Relaxed structures from a DFT study of the reaction C5H5* → C5H4* + H* (ligand's decomposition on a metal; following CpH → C5H5* + H) on bare Ta(110)

They can include metastable forms and reference structures, such as a clean host or a free molecule. Learned potentials proposed many of the starting structures, and made any amorphous part.

A slab (C5H5Ta64), relaxed in r2SCAN+rVV10 with the first 32 atoms held:
74
Lattice="11.4097 0 0 -3.8032 10.7572 0 0 0 22.5" pbc="T T F"
Ta 0.951 1.345 6
Ta 3.803 1.345 6
Ta 6.656 1.345 6
Ta 9.508 1.345 6
Ta 0 4.034 6
Ta 2.852 4.034 6
Ta 5.705 4.034 6
Ta 8.557 4.034 6
Ta -0.951 6.723 6
Ta 1.902 6.723 6
Ta 4.754 6.723 6
Ta 7.606 6.723 6
Ta -1.902 9.412 6
Ta 0.951 9.412 6
Ta 3.803 9.412 6
Ta 6.656 9.412 6
Ta 0 0 8.329
Ta 2.852 0 8.329
Ta 5.705 0 8.329
Ta 8.557 0 8.329
Ta -0.951 2.689 8.329
Ta 1.902 2.689 8.329
Ta 4.754 2.689 8.329
Ta 7.606 2.689 8.329
Ta -1.902 5.379 8.329
Ta 0.951 5.379 8.329
Ta 3.803 5.379 8.329
Ta 6.656 5.379 8.329
Ta -2.852 8.068 8.329
Ta 0 8.068 8.329
Ta 2.852 8.068 8.329
Ta 5.705 8.068 8.329
Ta 9.508 1.337 10.646
Ta 6.672 1.372 10.619
Ta 0.002 4.03 10.64
Ta 8.569 4.039 10.634
Ta -0.941 6.725 10.639
Ta 7.605 6.723 10.641
Ta 0.926 9.376 10.635
Ta 3.809 9.428 10.649
Ta 0.937 1.34 10.653
Ta 3.789 1.346 10.66
Ta 2.841 4.034 10.652
Ta 5.695 4.037 10.651
Ta 1.898 6.708 10.663
Ta 4.752 6.722 10.661
Ta -1.911 9.415 10.652
Ta 6.647 9.414 10.652
Ta 5.608 0.017 12.868
Ta 11.345 0.018 12.909
Ta 1.848 2.707 12.908
Ta 4.707 2.709 12.9
Ta 7.62 2.7 12.851
Ta 10.437 2.681 12.891
Ta 3.844 5.344 12.903
Ta 6.694 5.347 12.892
Ta -1.888 5.4 12.875
Ta 0.996 5.368 12.866
Ta 5.761 8.031 12.892
Ta 8.535 8.082 12.885
Ta -1.036 10.741 12.937
Ta 4.697 10.684 12.944
Ta -0.012 8.081 13.004
Ta 2.856 8.057 13.096
C 0.613 9.834 14.7
C 3.017 9.949 14.743
C 1.235 8.411 14.871
C 5.568 0.031 14.966
C 2.676 8.549 15.174
H 3.951 10.373 15.166
H -0.272 10.087 15.301
H 0.689 7.666 15.46
H 5.517 0.715 15.806
H 3.132 8.097 16.047

A slab (C5H5Ta64), relaxed in r2SCAN+rVV10 with the first 32 atoms held:
74
Lattice="11.4097 0 0 -3.8032 10.7572 0 0 0 22.5" pbc="T T F"
Ta 0.951 1.345 6
Ta 3.803 1.345 6
Ta 6.656 1.345 6
Ta 9.508 1.345 6
Ta 0 4.034 6
Ta 2.852 4.034 6
Ta 5.705 4.034 6
Ta 8.557 4.034 6
Ta -0.951 6.723 6
Ta 1.902 6.723 6
Ta 4.754 6.723 6
Ta 7.606 6.723 6
Ta -1.902 9.412 6
Ta 0.951 9.412 6
Ta 3.803 9.412 6
Ta 6.656 9.412 6
Ta 0 0 8.329
Ta 2.852 0 8.329
Ta 5.705 0 8.329
Ta 8.557 0 8.329
Ta -0.951 2.689 8.329
Ta 1.902 2.689 8.329
Ta 4.754 2.689 8.329
Ta 7.606 2.689 8.329
Ta -1.902 5.379 8.329
Ta 0.951 5.379 8.329
Ta 3.803 5.379 8.329
Ta 6.656 5.379 8.329
Ta -2.852 8.068 8.329
Ta 0 8.068 8.329
Ta 2.852 8.068 8.329
Ta 5.705 8.068 8.329
Ta 6.676 1.383 10.569
Ta 8.561 4.032 10.636
Ta 5.686 4.051 10.636
Ta -0.98 6.691 10.569
Ta 7.584 6.736 10.636
Ta 0.957 1.34 10.658
Ta 3.801 1.336 10.687
Ta 9.526 1.331 10.65
Ta 0.018 4.021 10.65
Ta 2.841 4.033 10.653
Ta 1.892 6.711 10.673
Ta 4.74 6.733 10.661
Ta -1.894 9.418 10.687
Ta 0.952 9.411 10.664
Ta 3.811 9.426 10.673
Ta 6.653 9.424 10.653
Ta 5.743 0.135 12.84
Ta -0.114 7.987 12.84
Ta 11.385 0.057 12.901
Ta 1.84 2.693 12.901
Ta 7.588 2.689 12.857
Ta 10.43 2.71 12.904
Ta 4.702 2.77 12.89
Ta -1.907 5.396 12.857
Ta 1.012 5.36 12.913
Ta 3.836 5.37 12.893
Ta 6.692 5.353 12.881
Ta 5.724 8.04 12.893
Ta 8.464 8.09 12.89
Ta 4.791 10.706 12.914
Ta -0.831 10.672 13.092
Ta 2.816 8.094 13.15
C 0.994 7.953 14.824
C 0.002 9.166 14.817
C 2.343 9.86 14.824
C 0.869 10.391 14.817
C 2.341 8.43 15.209
H 0.636 7.068 15.355
H 3.057 10.492 15.356
H 4.476 0.367 15.599
H -0.754 9.108 15.599
H 2.836 8.081 16.108

A slab (C5H5Ta64), relaxed in r2SCAN+rVV10 with the first 32 atoms held:
74
Lattice="11.4097 0 0 -3.8032 10.7572 0 0 0 22.5" pbc="T T F"
Ta 0.951 1.345 6
Ta 3.803 1.345 6
Ta 6.656 1.345 6
Ta 9.508 1.345 6
Ta 0 4.034 6
Ta 2.852 4.034 6
Ta 5.705 4.034 6
Ta 8.557 4.034 6
Ta -0.951 6.723 6
Ta 1.902 6.723 6
Ta 4.754 6.723 6
Ta 7.606 6.723 6
Ta -1.902 9.412 6
Ta 0.951 9.412 6
Ta 3.803 9.412 6
Ta 6.656 9.412 6
Ta 0 0 8.329
Ta 2.852 0 8.329
Ta 5.705 0 8.329
Ta 8.557 0 8.329
Ta -0.951 2.689 8.329
Ta 1.902 2.689 8.329
Ta 4.754 2.689 8.329
Ta 7.606 2.689 8.329
Ta -1.902 5.379 8.329
Ta 0.951 5.379 8.329
Ta 3.803 5.379 8.329
Ta 6.656 5.379 8.329
Ta -2.852 8.068 8.329
Ta 0 8.068 8.329
Ta 2.852 8.068 8.329
Ta 5.705 8.068 8.329
Ta 0.955 1.34 10.636
Ta 9.508 1.345 10.637
Ta 6.649 1.353 10.638
Ta -0.008 4.023 10.59
Ta 5.699 4.034 10.646
Ta 8.552 4.037 10.638
Ta -1.899 9.406 10.646
Ta 3.81 9.421 10.626
Ta 6.667 9.409 10.637
Ta 3.802 1.344 10.65
Ta 2.846 4.035 10.658
Ta -0.947 6.718 10.658
Ta 1.9 6.72 10.7
Ta 4.752 6.714 10.679
Ta 7.607 6.722 10.65
Ta 0.943 9.407 10.678
Ta 2.787 0.004 12.873
Ta 5.656 0.049 12.871
Ta 11.373 0.019 12.882
Ta 1.946 2.631 12.879
Ta -0.933 2.715 12.864
Ta 4.794 2.693 12.889
Ta 7.637 2.661 12.883
Ta 0.892 5.294 12.929
Ta 6.682 5.317 12.874
Ta 9.439 5.402 12.882
Ta 5.769 8.04 12.872
Ta -2.861 8.107 12.889
Ta 4.734 10.728 12.859
Ta 3.739 5.383 13.017
Ta 0.027 8.009 13.018
Ta 2.908 8.145 13.009
C 2.157 5.755 14.819
C 0.904 6.641 14.819
C 3.33 6.699 14.943
C 1.406 8.061 14.944
C 2.831 8.034 15.229
H 4.245 6.376 15.441
H 0.796 8.816 15.443
H 2.13 4.94 15.542
H 0.144 6.344 15.542
H 3.348 8.765 15.832

A slab (C5H5Ta64), relaxed in r2SCAN+rVV10 with the first 32 atoms held:
74
Lattice="11.4097 0 0 -3.8032 10.7572 0 0 0 22.5" pbc="T T F"
Ta 0.951 1.345 6
Ta 3.803 1.345 6
Ta 6.656 1.345 6
Ta 9.508 1.345 6
Ta 0 4.034 6
Ta 2.852 4.034 6
Ta 5.705 4.034 6
Ta 8.557 4.034 6
Ta -0.951 6.723 6
Ta 1.902 6.723 6
Ta 4.754 6.723 6
Ta 7.606 6.723 6
Ta -1.902 9.412 6
Ta 0.951 9.412 6
Ta 3.803 9.412 6
Ta 6.656 9.412 6
Ta 0 0 8.329
Ta 2.852 0 8.329
Ta 5.705 0 8.329
Ta 8.557 0 8.329
Ta -0.951 2.689 8.329
Ta 1.902 2.689 8.329
Ta 4.754 2.689 8.329
Ta 7.606 2.689 8.329
Ta -1.902 5.379 8.329
Ta 0.951 5.379 8.329
Ta 3.803 5.379 8.329
Ta 6.656 5.379 8.329
Ta -2.852 8.068 8.329
Ta 0 8.068 8.329
Ta 2.852 8.068 8.329
Ta 5.705 8.068 8.329
Ta 0.956 1.34 10.636
Ta 3.802 1.344 10.65
Ta 9.509 1.345 10.636
Ta 6.649 1.353 10.637
Ta -0.008 4.023 10.591
Ta 5.699 4.034 10.646
Ta 8.552 4.037 10.638
Ta -1.899 9.406 10.645
Ta 3.811 9.422 10.627
Ta 6.667 9.408 10.637
Ta 2.846 4.036 10.658
Ta -0.946 6.718 10.658
Ta 1.9 6.72 10.699
Ta 4.752 6.714 10.679
Ta 7.607 6.722 10.65
Ta 0.943 9.406 10.679
Ta 2.788 0.003 12.873
Ta 5.657 0.048 12.872
Ta 11.374 0.019 12.882
Ta 1.947 2.632 12.879
Ta -0.933 2.714 12.865
Ta 4.794 2.692 12.888
Ta 7.637 2.66 12.883
Ta 0.893 5.295 12.929
Ta 6.683 5.317 12.873
Ta 9.44 5.402 12.882
Ta 5.77 8.04 12.871
Ta -2.86 8.106 12.888
Ta 4.736 10.73 12.861
Ta 3.741 5.384 13.018
Ta 0.027 8.01 13.019
Ta 2.908 8.144 13.008
C 2.158 5.755 14.819
C 0.905 6.641 14.819
C 3.33 6.7 14.943
C 1.406 8.061 14.942
C 2.831 8.035 15.228
H 4.247 6.377 15.441
H 0.796 8.817 15.441
H 2.131 4.941 15.543
H 0.146 6.344 15.542
H 3.348 8.766 15.832

A slab (C5H5Ta64), relaxed in r2SCAN+rVV10 with the first 32 atoms held:
74
Lattice="11.4097 0 0 -3.8032 10.7572 0 0 0 22.5" pbc="T T F"
Ta 0.951 1.345 6
Ta 3.803 1.345 6
Ta 6.656 1.345 6
Ta 9.508 1.345 6
Ta 0 4.034 6
Ta 2.852 4.034 6
Ta 5.705 4.034 6
Ta 8.557 4.034 6
Ta -0.951 6.723 6
Ta 1.902 6.723 6
Ta 4.754 6.723 6
Ta 7.606 6.723 6
Ta -1.902 9.412 6
Ta 0.951 9.412 6
Ta 3.803 9.412 6
Ta 6.656 9.412 6
Ta 0 0 8.329
Ta 2.852 0 8.329
Ta 5.705 0 8.329
Ta 8.557 0 8.329
Ta -0.951 2.689 8.329
Ta 1.902 2.689 8.329
Ta 4.754 2.689 8.329
Ta 7.606 2.689 8.329
Ta -1.902 5.379 8.329
Ta 0.951 5.379 8.329
Ta 3.803 5.379 8.329
Ta 6.656 5.379 8.329
Ta -2.852 8.068 8.329
Ta 0 8.068 8.329
Ta 2.852 8.068 8.329
Ta 5.705 8.068 8.329
Ta 0.956 1.337 10.635
Ta 3.792 1.347 10.638
Ta 9.519 1.339 10.641
Ta 6.643 1.355 10.645
Ta -0.004 4.026 10.6
Ta 8.563 4.037 10.643
Ta 3.814 9.44 10.577
Ta 2.847 4.036 10.672
Ta 5.711 4.035 10.659
Ta -0.946 6.727 10.667
Ta 1.896 6.722 10.675
Ta 4.753 6.729 10.681
Ta 7.613 6.717 10.652
Ta -1.911 9.401 10.652
Ta 0.922 9.415 10.663
Ta 6.662 9.39 10.655
Ta 2.788 0.018 12.875
Ta 5.623 0.074 12.888
Ta 1.93 2.638 12.887
Ta 7.693 2.612 12.871
Ta -0.9 2.722 12.874
Ta 4.809 2.685 12.896
Ta 0.9 5.322 12.936
Ta 6.71 5.3 12.914
Ta 9.455 5.402 12.892
Ta 8.528 8.085 12.899
Ta 2.826 8.245 12.877
Ta 4.748 10.687 12.854
Ta 7.58 10.75 12.885
Ta 3.811 5.425 13.036
Ta 0.035 8.034 13.038
Ta 5.718 8.012 12.951
H 5.194 4.34 13.978
C 3.477 6.826 14.577
C 2.266 5.823 14.7
C 1.038 6.717 14.819
C 1.552 8.124 14.983
C 3.008 8.066 15.123
H 2.354 5.125 15.536
H 0.98 8.857 15.55
H 0.321 6.399 15.577
H 3.594 8.828 15.615

A slab (C5H5Ta64), relaxed in r2SCAN+rVV10 with the first 32 atoms held:
74
Lattice="11.4097 0 0 -3.8032 10.7572 0 0 0 22.5" pbc="T T F"
Ta 0.951 1.345 6
Ta 3.803 1.345 6
Ta 6.656 1.345 6
Ta 9.508 1.345 6
Ta 0 4.034 6
Ta 2.852 4.034 6
Ta 5.705 4.034 6
Ta 8.557 4.034 6
Ta -0.951 6.723 6
Ta 1.902 6.723 6
Ta 4.754 6.723 6
Ta 7.606 6.723 6
Ta -1.902 9.412 6
Ta 0.951 9.412 6
Ta 3.803 9.412 6
Ta 6.656 9.412 6
Ta 0 0 8.329
Ta 2.852 0 8.329
Ta 5.705 0 8.329
Ta 8.557 0 8.329
Ta -0.951 2.689 8.329
Ta 1.902 2.689 8.329
Ta 4.754 2.689 8.329
Ta 7.606 2.689 8.329
Ta -1.902 5.379 8.329
Ta 0.951 5.379 8.329
Ta 3.803 5.379 8.329
Ta 6.656 5.379 8.329
Ta -2.852 8.068 8.329
Ta 0 8.068 8.329
Ta 2.852 8.068 8.329
Ta 5.705 8.068 8.329
Ta 0.946 1.343 10.633
Ta 9.498 1.345 10.636
Ta 3.8 1.353 10.643
Ta 6.647 1.355 10.635
Ta -0.021 4.006 10.569
Ta 5.704 4.033 10.644
Ta 8.554 4.048 10.642
Ta 3.805 9.428 10.619
Ta 6.66 9.407 10.64
Ta 2.849 4.038 10.659
Ta -0.933 6.716 10.691
Ta 1.906 6.725 10.686
Ta 4.757 6.712 10.672
Ta 7.616 6.723 10.651
Ta -1.9 9.415 10.653
Ta 0.954 9.403 10.683
Ta 5.636 0.049 12.899
Ta 11.323 0.044 12.886
Ta 2.736 0.066 12.865
Ta -0.946 2.713 12.865
Ta 1.924 2.658 12.903
Ta 4.797 2.691 12.882
Ta 7.63 2.661 12.883
Ta 0.899 5.252 12.86
Ta 6.703 5.314 12.873
Ta 9.456 5.421 12.909
Ta 5.764 8.024 12.879
Ta 8.527 8.127 12.89
Ta 4.708 10.73 12.864
Ta 3.768 5.374 13.019
Ta 2.945 8.102 12.985
Ta -0.005 8.067 13.147
H 0.304 9.975 13.91
C 0.874 6.452 14.739
C 1.335 7.897 14.744
C 2.173 5.631 14.797
C 3.277 6.632 15.024
C 2.668 7.939 15.234
H 2.147 4.798 15.499
H 0.175 6.199 15.538
H 4.18 6.346 15.563
H 3.179 8.782 15.677

A slab (C5H5Ta64), relaxed in r2SCAN+rVV10 with the first 32 atoms held:
74
Lattice="11.4097 0 0 -3.8032 10.7572 0 0 0 22.5" pbc="T T F"
Ta 0.951 1.345 6
Ta 3.803 1.345 6
Ta 6.656 1.345 6
Ta 9.508 1.345 6
Ta 0 4.034 6
Ta 2.852 4.034 6
Ta 5.705 4.034 6
Ta 8.557 4.034 6
Ta -0.951 6.723 6
Ta 1.902 6.723 6
Ta 4.754 6.723 6
Ta 7.606 6.723 6
Ta -1.902 9.412 6
Ta 0.951 9.412 6
Ta 3.803 9.412 6
Ta 6.656 9.412 6
Ta 0 0 8.329
Ta 2.852 0 8.329
Ta 5.705 0 8.329
Ta 8.557 0 8.329
Ta -0.951 2.689 8.329
Ta 1.902 2.689 8.329
Ta 4.754 2.689 8.329
Ta 7.606 2.689 8.329
Ta -1.902 5.379 8.329
Ta 0.951 5.379 8.329
Ta 3.803 5.379 8.329
Ta 6.656 5.379 8.329
Ta -2.852 8.068 8.329
Ta 0 8.068 8.329
Ta 2.852 8.068 8.329
Ta 5.705 8.068 8.329
Ta 6.655 1.325 10.644
Ta 9.504 1.342 10.635
Ta 3.803 1.355 10.624
Ta 0.009 4.04 10.639
Ta 2.861 4.038 10.641
Ta 5.713 4.031 10.649
Ta 8.555 4.022 10.631
Ta -0.951 6.722 10.645
Ta 0.952 9.425 10.65
Ta 3.799 9.406 10.645
Ta 6.657 9.414 10.646
Ta 0.951 1.354 10.652
Ta 1.908 6.723 10.667
Ta 4.76 6.725 10.654
Ta 7.606 6.731 10.662
Ta -1.917 9.415 10.663
Ta -1.884 5.374 12.844
Ta 11.363 0.036 12.899
Ta 2.778 0.105 12.857
Ta 7.597 2.646 12.885
Ta -0.954 2.716 12.876
Ta 1.893 2.743 12.896
Ta 4.753 2.667 12.875
Ta 1.003 5.348 12.897
Ta 6.731 5.339 12.893
Ta 3.902 5.352 12.894
Ta 5.731 8.035 12.919
Ta 8.5 8.117 12.927
Ta 4.757 10.75 12.866
Ta -0.029 8.042 13.03
Ta 2.855 8.072 12.978
Ta 1.953 10.74 12.994
H 4.276 7.072 13.96
C 1.409 9.135 14.514
C 0.007 9.603 14.659
H -0.252 10.673 14.881
C 1.37 7.76 14.99
C -0.809 8.524 15.2
H 2.224 7.142 15.264
C 0.031 7.39 15.352
H -1.812 8.639 15.596
H -0.253 6.448 15.803
